Simulation summary

crystal, case, functional, remark, result
P42/mnm SnO2 with [S_O] = 1.7×10²¹ cm⁻³ (3.12% of O sites), "periodic array of neutral dopants, at the undoped r2SCAN lattice, a competing form, site symmetry mm2", DFT-r2SCAN, not checked against measurements, energy relative to the preferred form with site symmetry m 0.08 eV; mean nearest-neighbour distance of sulfur 2.302 Å; shortest distance from S to an atom in its first coordination shell 2.291 Å; longest S nearest-neighbor bond length 2.308 Å; shift of S away from its nominal lattice site 0.07 Å
4H-SiC (P63mc) with N on 2.78% of the Si sites (1.3×10²¹ cm⁻³), "periodic array of neutral dopants, site beside 4 C (quasi-cubic), at the undoped r2SCAN lattice, lowest competing form, moved to the site beside 4 C (hexagonal), site symmetry m", DFT-r2SCAN, not checked against measurements, energy relative to the preferred form with site symmetry m 0.02 eV; mean nearest-neighbour distance of nitrogen 1.808 Å; shortest distance from N to an atom in its first coordination shell 1.599 Å; longest N nearest-neighbor bond length 2.431 Å; shift of N away from its nominal lattice site 0.33 Å; total magnetic moment per dopant 1 μB
R3m phase of InGaZnO4 with niobium impurities occupying 6.25% of the gallium lattice sites (7.7×10²⁰ per cm³), "crystal with Ga and Zn in separate layers, periodic array of neutral dopants, at the undoped r2SCAN lattice, a competing form, site symmetry m", DFT-r2SCAN, not checked against measurements, energy relative to the preferred form with site symmetry m 0.01 eV; mean nearest-neighbour distance of niobium 1.983 Å; shortest distance from Nb to an atom in its first coordination shell 1.912 Å; longest Nb nearest-neighbor bond length 2.067 Å; shift of Nb away from its nominal lattice site 0.08 Å; total magnetic moment per dopant 0.88 μB
P63mc 4H-SiC with 2.78% Te occupancy of the C sublattice (1.3×10²¹ cm⁻³), "periodic array of neutral dopants, site beside 4 Si (hexagonal), at the undoped r2SCAN lattice, second-lowest competing form, site symmetry 3m", DFT-r2SCAN, not checked against measurements, energy relative to the preferred form with site symmetry m 0.24 eV; mean nearest-neighbour distance of tellurium 2.364 Å; shortest distance from Te to an atom in its first coordination shell 2.350 Å; longest Te nearest-neighbor bond length 2.369 Å; shift of Te away from its nominal lattice site 0.06 Å; total magnetic moment per dopant 0.51 μB
P63mc 4H-SiC with 2.78% Te occupancy of the Si sublattice (1.3×10²¹ cm⁻³), "periodic array of neutral dopants, site beside 4 C (quasi-cubic), at the undoped r2SCAN lattice, second-lowest competing form, moved to the site beside 4 C (hexagonal), site symmetry m", DFT-r2SCAN, not checked against measurements, energy relative to the preferred form with site symmetry m 0.12 eV; mean nearest-neighbour distance of tellurium 2.128 Å; shortest distance from Te to an atom in its first coordination shell 2.077 Å; longest Te nearest-neighbor bond length 2.262 Å; shift of Te away from its nominal lattice site 0.39 Å
rhombohedral InGaZnO4 (R3m) with W substituting for 11.1% of the Ga (1.4×10²¹ dopants per cm³), "crystal with Ga and Zn in separate layers, periodic array of neutral dopants, at the undoped r2SCAN lattice, a competing form, site symmetry 1", DFT-r2SCAN, not checked against measurements, energy relative to the preferred form with site symmetry m 0.07 eV; mean nearest-neighbour distance of tungsten 1.980 Å; shortest distance from W to an atom in its first coordination shell 1.843 Å; longest W nearest-neighbor bond length 2.030 Å; shift of W away from its nominal lattice site 0.30 Å; total magnetic moment per dopant 1.95 μB
"Tl-doped β-Ga2O3 (C2/m, 4.17% of Ga sites substituted, 1.6×10²¹ cm⁻³)", "periodic array of neutral dopants, site beside 6 O, at the undoped r2SCAN lattice, a competing form, moved to the site beside 4 O, site symmetry m", DFT-r2SCAN, not checked against measurements, energy relative to the preferred form with site symmetry m 0.31 eV; mean nearest-neighbour distance of thallium 2.068 Å; shortest distance from Tl to an atom in its first coordination shell 2.037 Å; longest Tl nearest-neighbor bond length 2.086 Å; shift of Tl away from its nominal lattice site 0.05 Å
monoclinic β-Ga2O3 (C2/m) with 1.11% of the O atoms replaced by H (6.3×10²⁰ cm⁻³), "periodic array of neutral dopants, site beside 3 Ga (1 of them tetrahedral), at the undoped r2SCAN lattice, a competing form, moved to the site beside 3 Ga (2 of them tetrahedral), site symmetry m", DFT-r2SCAN, not checked against measurements, energy relative to the preferred form with site symmetry m 0.18 eV; mean nearest-neighbour distance of hydrogen 1.970 Å; shortest distance from H to an atom in its first coordination shell 1.727 Å; longest H nearest-neighbor bond length 2.457 Å; shift of H away from its nominal lattice site 0.30 Å
rhombohedral InGaZnO4 (R3m) with F substituting for 2.78% of the O (1.4×10²¹ dopants per cm³), "crystal with Ga and Zn in separate layers, periodic array of neutral dopants, site beside 1 Ga and 3 Zn, at the undoped r2SCAN lattice, lowest competing form, moved to the site beside 1 Ga and 3 In, site symmetry m", DFT-r2SCAN, not checked against measurements, energy relative to the preferred form with site symmetry m 0.15 eV; mean nearest-neighbour distance of fluorine 2.265 Å; shortest distance from F to an atom in its first coordination shell 2.171 Å; longest F nearest-neighbor bond length 2.307 Å; shift of F away from its nominal lattice site 0.01 Å